Calculated properties

IrPd [Fddd] was studied in PET-OMat-S (machine-learned potential), where its volume equals 14.7 Å³/atom.

Within r²SCAN+rVV10, an isolated sheet of HfSbS₄ [C2/m] (number of layers: 1) is found to have a density of states within about 0.2 eV of the Fermi level of 0.309 states/eV per atom.